A Zn atom (bonded to 4 O; 2.36 Å from the defect) (the lower in coupling of 2 such) at an O vacancy holding two H (charge +2; as one H on metal and a hydroxyl; the missing O was bonded to 3 In; nearest metals In at 2.0 Å, In at 2.1 Å, In at 2.3 Å, Zn at 3.4 Å and In at 3.6 Å) in amorphous In-Zn oxide (In:Zn = 5:1) was studied in DFT-r2SCAN (remark: such values missed their lab check; a learned potential made the glass), where its ⁶⁷Zn quadrupolar coupling constant C_Q equals -15.8 MHz and its EFG asymmetry parameter η equals 0.56.
A Zn atom (bonded to 4 O at 1.90 to 2.16 Å) in amorphous In-Ga-Zn oxide (In:Ga:Zn = 1:4:1) (defect-free, quenched sample 8) was studied in DFT-r2SCAN (remark: such values missed their lab check; a learned potential made the glass), where its ⁶⁷Zn quadrupolar coupling constant C_Q equals -27.2 MHz and its EFG asymmetry parameter η equals 0.77.
A Zn atom (bonded to 4 O at 1.94 to 2.00 Å) in amorphous indium-zinc oxide (1:2 In:Zn) (no defects, quench #4) was studied in DFT-r2SCAN (remark: such values missed their lab check; a learned potential made the glass), where its ⁶⁷Zn quadrupolar coupling constant C_Q equals 18.4 MHz and its EFG asymmetry parameter η equals 0.08.
A Zn atom (bonded to 4 O; 3.32 Å from the defect) at interstitial H (charge -1; as H on metal; nearest metals Zn at 1.7 Å, In at 1.9 Å, Zn at 2.9 Å, Zn at 3.3 Å and Zn at 3.4 Å) in amorphous indium-zinc oxide (1:1 In:Zn) was studied in DFT-r2SCAN (remark: such values missed their lab check; a learned potential made the glass; usually not the lowest form at this charge; includes a lasting rearrangement of the glass), where its ⁶⁷Zn quadrupolar coupling constant C_Q equals -17.6 MHz and its EFG asymmetry parameter η equals 0.80.
A Zn atom (bonded to 5 O; to 4 O without the defect; 3.76 Å from the defect) at an O vacancy (charge +2; the missing O was bonded to 2 In and 2 Zn; nearest metals Zn at 1.8 Å, In at 2.6 Å, Zn at 2.6 Å, In at 2.7 Å and In at 3.4 Å) in amorphous oxide with a metal composition of In:Ga:Zn = 2:1:3 was studied in DFT-r2SCAN (remark: such values missed their lab check; a learned potential made the glass; includes a lasting rearrangement of the glass), where its ⁶⁷Zn quadrupolar coupling constant C_Q equals -13.1 MHz and its EFG asymmetry parameter η equals 0.64.
A Zn atom (neighbours O at 1.94, 1.99, 2.08 and 2.17 Å; H at 1.85 Å; nearest metal In at 3.08 Å; 1.85 Å from the defect) at interstitial H (charge -1; as H on metal; nearest metals Zn at 1.8 Å, In at 1.9 Å, Ga at 2.6 Å, Ga at 3.0 Å and In at 3.0 Å) in amorphous oxide with a metal composition of In:Ga:Zn = 3:2:1 was studied in HSE06 on r²SCAN geometries (remark: such values missed their lab check; a learned potential made the glass; usually not the lowest form at this charge; the sign means little, as η is near 1), where its ⁶⁷Zn quadrupolar coupling constant C_Q equals -19.9 MHz and its EFG asymmetry parameter η equals 0.91.
A Zn atom (bonded to 3 O and 1 H; to 4 O without the defect; 1.94 Å from the defect) at an O vacancy holding one H (charge -1; as H on metal; the missing O was bonded to 1 Ga and 3 Zn; nearest metals Ga at 1.8 Å, Zn at 2.1 Å, Zn at 2.2 Å, Zn at 2.8 Å and Zn at 3.2 Å) in amorphous gallium-zinc oxide (1:2 Ga:Zn) was studied in LAK on r²SCAN geometries (remark: such values missed their lab check; a learned potential made the glass; metals trap two of the electrons, and in HSE06 such forms are almost never as stable as charge +1), where its ⁶⁷Zn quadrupolar coupling constant C_Q equals 37.9 MHz.
Within HSE06 on r²SCAN geometries, a Zn atom (bonded to 4 O at 1.93 to 2.03 Å) (the higher in coupling of 2 such) in amorphous gallium-zinc oxide (1:5 Ga:Zn) (no defects, quench #3) (remark: such values missed their lab check; a learned potential made the glass) is found to have a ⁶⁷Zn quadrupolar coupling constant C_Q of 21.5 MHz.
Within HSE06 on r²SCAN geometries, a Zn atom (bonded to 4 O; 3.47 Å from the defect) (the lower in coupling of 2 such) at an O vacancy (charge 0; the missing O was bonded to 2 Ga and 2 Zn; nearest metals Ga at 1.5 Å, Ga at 1.6 Å, Zn at 2.5 Å, Zn at 2.8 Å and Zn at 3.3 Å) in amorphous In-Ga-Zn oxide (In:Ga:Zn = 1:1:4) (remark: such values missed their lab check; a learned potential made the glass; includes a lasting rearrangement of the glass) is found to have a ⁶⁷Zn quadrupolar coupling constant C_Q of -8.1 MHz.
Within LAK on r²SCAN geometries, a Zn atom (bonded to 4 O; 3.65 Å from the defect) at interstitial H (charge +1; as a hydroxyl; nearest metals Ga at 2.5 Å, Ga at 2.6 Å, Ga at 3.1 Å, Ga at 3.4 Å and Ga at 3.5 Å) in amorphous gallium-zinc oxide (5:1 Ga:Zn) (remark: such values missed their lab check; a learned potential made the glass) is found to have a ⁶⁷Zn quadrupolar coupling constant C_Q of 31.4 MHz.
Within LAK on r²SCAN geometries, a Zn atom (with a share of the trapped electrons; neighbours O at 1.87 and 2.00 Å; nearest metal Zn at 2.35 Å; 1.99 Å from the defect) at an O vacancy holding one H (charge -1; as H on metal; the missing O was bonded to 1 In and 3 Zn; nearest metals Zn at 1.9 Å, Zn at 2.0 Å, Zn at 2.1 Å, In at 2.6 Å and Zn at 3.1 Å) in amorphous indium-zinc oxide (1:5 In:Zn) (remark: such values missed their lab check; a learned potential made the glass; metals trap two of the electrons, and in HSE06 such forms are almost never as stable as charge +1) is found to have a ⁶⁷Zn quadrupolar coupling constant C_Q of 42.5 MHz and an EFG asymmetry parameter η of 0.79.
A Zn atom (neighbours O at 1.82, 1.88 and 1.94 Å; nearest metal Ga at 2.72 Å; 3.38 Å from the defect) at an O vacancy (charge +2; the missing O was bonded to 1 In, 1 Ga and 2 Zn; nearest metals Ga at 2.5 Å, In at 2.6 Å, Zn at 2.6 Å, Zn at 3.4 Å and Ga at 3.5 Å) in amorphous oxide with a metal composition of In:Ga:Zn = 1:2:1 was studied in LAK on r²SCAN geometries (remark: such values missed their lab check; a learned potential made the glass), where its ⁶⁷Zn quadrupolar coupling constant C_Q equals 51.5 MHz and its EFG asymmetry parameter η equals 0.65.
A Zn atom (bonded to 4 O; 3.59 Å from the defect) at an O vacancy with one H 3.7 Å away (charge -1; as H on metal; the missing O was bonded to 2 In and 2 Zn; the metals nearest to the vacant site are Zn at 1.8 Å, In at 2.0 Å, Zn at 2.3 Å, In at 2.7 Å and In at 3.4 Å) in amorphous oxide with a metal composition of In:Ga:Zn = 5:1:6 was studied in DFT-r2SCAN (remark: such values missed their lab check; a learned potential made the glass; it may ionize in a larger cell; metals trap two of the electrons, and in HSE06 such forms are almost never as stable as charge +1), where its ⁶⁷Zn quadrupolar coupling constant C_Q equals -12.0 MHz and its EFG asymmetry parameter η equals 0.70.
Within HSE06 on r²SCAN geometries, a Zn atom (with a share of the trapped electrons; neighbours O at 1.88, 2.09 and 2.23 Å; nearest metal Ga at 2.34 Å; 1.87 Å from the defect) at an O vacancy (charge 0; the missing O was bonded to 2 Ga and 1 Zn; nearest metals Ga at 1.4 Å, Zn at 1.9 Å, Ga at 2.0 Å, Ga at 3.3 Å and Ga at 3.4 Å) in amorphous gallium-zinc oxide (1:1 Ga:Zn) (remark: such values missed their lab check; a learned potential made the glass) is found to have a ⁶⁷Zn quadrupolar coupling constant C_Q of -35.0 MHz and an EFG asymmetry parameter η of 0.62.
A Zn atom (bonded to 4 O; 2.83 Å from the defect) at an O vacancy (charge 0; the missing O was bonded to 3 In and 1 Zn; nearest metals In at 2.0 Å, In at 2.1 Å, In at 2.5 Å, Zn at 2.8 Å and In at 3.0 Å) in amorphous In-Zn oxide (In:Zn = 2:1) was studied in LAK on r²SCAN geometries (remark: such values missed their lab check; a learned potential made the glass; it may ionize in a larger cell), where its ⁶⁷Zn quadrupolar coupling constant C_Q equals 22.5 MHz.
A Zn atom (bonded to 5 O at 1.95 to 2.14 Å) in amorphous gallium-zinc oxide (2:1 Ga:Zn) (no defects, quench #6) was studied in HSE06 on r²SCAN geometries (remark: such values missed their lab check; a learned potential made the glass), where its ⁶⁷Zn quadrupolar coupling constant C_Q equals 22.4 MHz.